{"compound": "bare TiN(100)", "system": "recoil ejection of N from the surface, kick along the outward normal to the N atom, which has 5 N-Ti bonds to the surface and is outermost, 0.71 nm² cell at 0 K", "method": "DFT (r2SCAN)", "mean length of its N-Ti bonds to the surface (before the kick) [Å]": 2.13, "Bader charge of the kicked N (before the kick) [e]": -1.74, "mean Bader charge of the Ti bonded to it (before the kick) [e]": 1.76}